Q: What does r2SCAN give for the (3-2-12) surface of La3Au4 (space group R-3)?
A: The surface energy is 0.86 J/m2.

Q: What does r²SCAN+rVV10 give for a (110)-oriented triclinic AuPS4 surface (space group P-1, #2)?
A: The surface energy is 0.11 J/m2.

Task: estimate the r2SCAN result for the (12-32) surface of Nb2Be17 (space group R-3m).
Answer: surface energy 2.77 J/m2

Task: estimate the r2SCAN result for a (21-31)-oriented hexagonal Ga3Ti2Zr3 surface (space group P63/mcm, #193).
Answer: surface energy 1.98 J/m2

Task: estimate the r²SCAN+rVV10 result for a (11-1)-oriented monoclinic K2Sb4S7 surface (space group C2/c, #15).
Answer: surface energy 0.35 J/m2

Q: What does r²SCAN+rVV10 give for a (131)-oriented monoclinic GaY6Se4S surface (space group C2/m, #12)?
A: The surface energy is 0.83 J/m2.

Task: estimate the r2SCAN result for a (100)-oriented monoclinic In7ScCu8Se8S8 surface (space group C2, #5).
Answer: surface energy 0.47 J/m2

Q: What does r2SCAN give for the (0001) surface of Nb6Ni7 (space group R-3m)?
A: The surface energy is 2.32 J/m2.

Task: estimate the r2SCAN result for a (110)-oriented A15 IrNb3 surface.
Answer: surface energy 2.92 J/m2

Q: What does r2SCAN give for a (100)-oriented cubic LuLiCs2Cl6 surface (space group Fm-3m, #225)?
A: The surface energy is 0.24 J/m2.

Q: What does r²SCAN+rVV10 give for a (001)-oriented tetragonal Cd2Hg2MgSe5 surface (space group I-4m2, #119)?
A: The surface energy is 0.25 J/m2.

Q: What does r2SCAN give for a (11-20)-oriented hexagonal Ru7B3 surface (space group P63mc, #186)?
A: The surface energy is 2.73 J/m2.

Q: What does r²SCAN+rVV10 give for the (021) surface of Y3InSe6 (space group Cmc21)?
A: The surface energy is 0.67 J/m2.

Q: What does r2SCAN give for a (100)-oriented FeSi-type cobalt monosilicide surface (no spin)?
A: The surface energy is 2.11 J/m2.

Task: estimate the r2SCAN result for a (010)-oriented monoclinic Zn16HgMg7S24 surface (space group Pm, #6).
Answer: surface energy 0.48 J/m2

Q: What does r2SCAN give for the (110) surface of LiZrGe (space group P4/nmm)?
A: The surface energy is 1.14 J/m2.

Q: What does r²SCAN+rVV10 give for a (10-13)-oriented hexagonal Bi3Sc4Te surface (space group P63/mmc, #194)?
A: The surface energy is 1.04 J/m2.

Task: estimate the r2SCAN result for a (110)-oriented orthorhombic GaNi5Fe2 surface (space group Cmmm, #65).
Answer: surface energy 2.04 J/m2

Q: What does r2SCAN give for a (110)-oriented tetragonal PtFe8 surface (space group I4/mmm, #139)?
A: The surface energy is 2.30 J/m2.

Task: estimate the r2SCAN result for a (11-21)-oriented hexagonal BeTaB surface (space group P-6m2, #187).
Answer: surface energy 3.93 J/m2

Q: What does r2SCAN give for a (11-20)-oriented hexagonal Sn3Zr5C surface (space group P63/mcm, #193)?
A: The surface energy is 1.53 J/m2.

Task: estimate the r²SCAN+rVV10 result for the (110) surface of LiBC4N4 (space group P-43m).
Answer: surface energy 0.30 J/m2

Q: What does r²SCAN+D4 give for a (0001)-oriented trigonal Bi4SiSe7 surface (space group P-3m1, #164)?
A: The surface energy is 0.13 J/m2.

Task: estimate the RPBE result for the (101) surface of In2SnBi (space group P4mm) (remark: perhaps lowered by a distortion).
Answer: surface energy 0.19 J/m2